Compound; Space group; Method; Result
ZrMn2Ni9; P4/mmm, No. 123; r2SCAN meta-GGA; "principal EFG component V_zz at the Zr site -0.21 ×10²¹ V/m²; η of the EFG at Zr 0.00; magnitude of C_Q(Zr) 0.893 MHz; frequency of the uppermost Zr NQR line 0.268 MHz; principal EFG component V_zz at the Mn site -0.27 ×10²¹ V/m²; η of the EFG at Mn 0.00"
Li3PaSe4; P2/c, No. 13; r2SCAN meta-GGA; "principal EFG component V_zz at the Pa site 4.55 ×10²¹ V/m²; η of the EFG at Pa 0.75"
K6MnS4; P6_3mc, No. 186; r²SCAN+rVV10; "principal EFG component V_zz at the Mn site 0.28 ×10²¹ V/m²; η of the EFG at Mn 0.00; magnitude of C_Q(Mn) 2.21 MHz; frequency of the uppermost Mn NQR line 0.664 MHz"
Sc4CoRhCu2; R-3m, No. 166; r2SCAN meta-GGA; "principal EFG component V_zz at the Cu site 0.20 ×10²¹ V/m²; η of the EFG at Cu 0.00; magnitude of C_Q(Cu) 1.06 MHz; frequency of the uppermost Cu NQR line 0.530 MHz"
TlIO4; I4_1/a, No. 88; r2SCAN meta-GGA; "principal EFG component V_zz at the O site 18.7 ×10²¹ V/m²; η of the EFG at O 0.05; magnitude of C_Q(O) 11.6 MHz; frequency of the uppermost O NQR line 3.48 MHz"
La11Pd4Al9; Cmmm; r2SCAN meta-GGA; "principal EFG component V_zz at the Pd site 17.9 ×10²¹ V/m²; η of the EFG at Pd 0.50; magnitude of C_Q(Pd) 286 MHz; frequency of the uppermost Pd NQR line 82.2 MHz"
Ba6Bi2P; P21/c; r²SCAN+rVV10; "principal EFG component V_zz at the Bi site -15.0 ×10²¹ V/m²; η of the EFG at Bi 1; magnitude of C_Q(Bi) 153 MHz; frequency of the uppermost Bi NQR line 23.4 MHz; principal EFG component V_zz at the P site -1.32 ×10²¹ V/m²; η of the EFG at P 0.34"
SbP3O9; Cc; r2SCAN meta-GGA; "principal EFG component V_zz at the Sb site -21.3 ×10²¹ V/m²; η of the EFG at Sb 0.12; magnitude of C_Q(Sb) 280 MHz; frequency of the uppermost Sb NQR line 83.8 MHz"
NiRuZnGa; Pmmm, No. 47; r2SCAN meta-GGA; "principal EFG component V_zz at the Ga site 5.47 ×10²¹ V/m²; η of the EFG at Ga 0.91; magnitude of C_Q(Ga) 22.6 MHz; frequency of the uppermost Ga NQR line 12.8 MHz"
KCu2F8; I422; r2SCAN meta-GGA; "principal EFG component V_zz at the K site -1.57 ×10²¹ V/m²; η of the EFG at K 0.00; magnitude of C_Q(K) 2.29 MHz; frequency of the uppermost K NQR line 1.14 MHz; principal EFG component V_zz at the Cu site -16.1 ×10²¹ V/m²; η of the EFG at Cu 0.36"
Mg4In3Bi4; Immm, No. 71; r²SCAN+rVV10; "principal EFG component V_zz at the Mg site -0.43 ×10²¹ V/m²; η of the EFG at Mg 0.29; magnitude of C_Q(Mg) 2.09 MHz; frequency of the uppermost Mg NQR line 0.616 MHz"
SrCa2I6; C2/m, No. 12; r²SCAN+rVV10; "principal EFG component V_zz at the Sr site 1.23 ×10²¹ V/m²; η of the EFG at Sr 0.93; magnitude of C_Q(Sr) 9.04 MHz; frequency of the uppermost Sr NQR line 1.40 MHz; principal EFG component V_zz at the Ca site 0.32 ×10²¹ V/m²; η of the EFG at Ca 0.02"
CaHf2Zn9; R-3m, No. 166; r2SCAN meta-GGA; "principal EFG component V_zz at the Ca site 0.13 ×10²¹ V/m²; η of the EFG at Ca 0.00; magnitude of C_Q(Ca) 0.130 MHz; frequency of the uppermost Ca NQR line 0.028 MHz; principal EFG component V_zz at the Hf site 11.8 ×10²¹ V/m²; η of the EFG at Hf 0.00"
ZrTi2C3; P-3m1, No. 164; r2SCAN meta-GGA; "principal EFG component V_zz at the Zr site 0.46 ×10²¹ V/m²; η of the EFG at Zr 0.00; magnitude of C_Q(Zr) 1.94 MHz; frequency of the uppermost Zr NQR line 0.583 MHz; principal EFG component V_zz at the Ti site -0.14 ×10²¹ V/m²; η of the EFG at Ti 0.00"
K2Hf(BO3)2; R-3m, No. 166; r2SCAN meta-GGA; "principal EFG component V_zz at the O site -6.53 ×10²¹ V/m²; η of the EFG at O 0.84; magnitude of C_Q(O) 4.04 MHz; frequency of the uppermost O NQR line 1.10 MHz"
GdCuSnSe2S; Cmcm, No. 63; r2SCAN meta-GGA; "principal EFG component V_zz at the S site -6.27 ×10²¹ V/m²; η of the EFG at S 0.67; magnitude of C_Q(S) 10.5 MHz; frequency of the uppermost S NQR line 5.65 MHz"
La4YSc3Se8; R-3m, No. 166; r2SCAN meta-GGA; "principal EFG component V_zz at the Y site 0.45 ×10²¹ V/m²; η of the EFG at Y 0.00; principal EFG component V_zz at the Sc site -0.15 ×10²¹ V/m²; η of the EFG at Sc 0.09; magnitude of C_Q(Sc) 0.814 MHz; frequency of the uppermost Sc NQR line 0.174 MHz"
CsFePaO5; C2/c, No. 15; r²SCAN+U; "principal EFG component V_zz at the Cs site 13.9 ×10²¹ V/m²; η of the EFG at Cs 0.97; magnitude of C_Q(Cs) 1.15 MHz; frequency of the uppermost Cs NQR line 0.221 MHz; principal EFG component V_zz at the Fe site 4.71 ×10²¹ V/m²; η of the EFG at Fe 0.03"
MnAl2Sb2(PO4)6; R-3; r²SCAN+U; "principal EFG component V_zz at the Mn site -5.22 ×10²¹ V/m²; η of the EFG at Mn 0.00; magnitude of C_Q(Mn) 41.7 MHz; frequency of the uppermost Mn NQR line 12.5 MHz; principal EFG component V_zz at the Al site -0.075 ×10²¹ V/m²; η of the EFG at Al 0.00"
CoSb2S2O4F12; P-1, No. 2; r²SCAN+U+rVV10; "principal EFG component V_zz at the Co site 9.95 ×10²¹ V/m²; η of the EFG at Co 0.44; magnitude of C_Q(Co) 101 MHz; frequency of the uppermost Co NQR line 21.2 MHz; principal EFG component V_zz at the Sb site -7.56 ×10²¹ V/m²; η of the EFG at Sb 0.38"
TiNiRhCu; Pmmm, No. 47; r2SCAN meta-GGA; "principal EFG component V_zz at the Ti site 0.66 ×10²¹ V/m²; η of the EFG at Ti 0.48; magnitude of C_Q(Ti) 3.92 MHz; frequency of the uppermost Ti NQR line 0.819 MHz; principal EFG component V_zz at the Ni site -3.64 ×10²¹ V/m²; η of the EFG at Ni 0.82"
C6H18Cl3InO3S3; P-1, No. 2; r²SCAN+rVV10; "principal EFG component V_zz at the In site 2.48 ×10²¹ V/m²; η of the EFG at In 0.60; magnitude of C_Q(In) 46.4 MHz; frequency of the uppermost In NQR line 7.50 MHz"
KBi(NO3)Cl3; P2_1/c, No. 14; r2SCAN meta-GGA; "principal EFG component V_zz at the K site -0.67 ×10²¹ V/m²; η of the EFG at K 0.63; magnitude of C_Q(K) 0.972 MHz; frequency of the uppermost K NQR line 0.517 MHz; principal EFG component V_zz at the Bi site -20.3 ×10²¹ V/m²; η of the EFG at Bi 0.49"
CeGd2TaO7; Cmcm; r²SCAN+U; "principal EFG component V_zz at the Gd site -17.6 ×10²¹ V/m²; η of the EFG at Gd 0.90; magnitude of C_Q(Gd) 540 MHz; frequency of the uppermost Gd NQR line 304 MHz; principal EFG component V_zz at the Ta site 28.5 ×10²¹ V/m²; η of the EFG at Ta 0.35"
CsGdSe2; R-3m, No. 166; r²SCAN+rVV10; "principal EFG component V_zz at the Cs site -14.5 ×10²¹ V/m²; η of the EFG at Cs 0.00; magnitude of C_Q(Cs) 1.20 MHz; frequency of the uppermost Cs NQR line 0.257 MHz; principal EFG component V_zz at the Gd site 3.56 ×10²¹ V/m²; η of the EFG at Gd 0.01"
MgPdSi; P2_1/c, No. 14; r2SCAN meta-GGA; "principal EFG component V_zz at the Mg site -0.36 ×10²¹ V/m²; η of the EFG at Mg 0.03; magnitude of C_Q(Mg) 1.75 MHz; frequency of the uppermost Mg NQR line 0.526 MHz; principal EFG component V_zz at the Pd site 2.18 ×10²¹ V/m²; η of the EFG at Pd 0.82"
BaRh4Sn6; I-42m; r2SCAN meta-GGA; "principal EFG component V_zz at the Ba site 14.7 ×10²¹ V/m²; η of the EFG at Ba 0.00; magnitude of C_Q(Ba) 83.9 MHz; frequency of the uppermost Ba NQR line 42.0 MHz; principal EFG component V_zz at the Rh site -4.60 ×10²¹ V/m²; η of the EFG at Rh 0.88"
BaZnOSe; Cmcm; r2SCAN meta-GGA; "principal EFG component V_zz at the Se site -16.6 ×10²¹ V/m²; η of the EFG at Se 0.72"
La3Rh2Cu2Si4; Immm, No. 71; r2SCAN meta-GGA; "principal EFG component V_zz at the Rh site -2.76 ×10²¹ V/m²; η of the EFG at Rh 0.23; principal EFG component V_zz at the Cu site 6.64 ×10²¹ V/m²; η of the EFG at Cu 0.33; magnitude of C_Q(Cu) 35.3 MHz; frequency of the uppermost Cu NQR line 18.0 MHz"
Ti3GaCN; P-3m1; r2SCAN meta-GGA; "principal EFG component V_zz at the N site 0.14 ×10²¹ V/m²; η of the EFG at N 0.00; magnitude of C_Q(N) 0.070 MHz; frequency of the uppermost N NQR line 0.053 MHz"
Ca10(O2)(PO4)6; P-3; r2SCAN meta-GGA; "principal EFG component V_zz at the P site 0.52 ×10²¹ V/m²; η of the EFG at P 0.49"
PbAcO2Br; I4mm, No. 107; r²SCAN+rVV10; "principal EFG component V_zz at the Pb site -10.8 ×10²¹ V/m²; η of the EFG at Pb 0.00; principal EFG component V_zz at the Ac site 26.2 ×10²¹ V/m²; η of the EFG at Ac 0.00; principal EFG component V_zz at the O site 4.34 ×10²¹ V/m²; η of the EFG at O 0.83"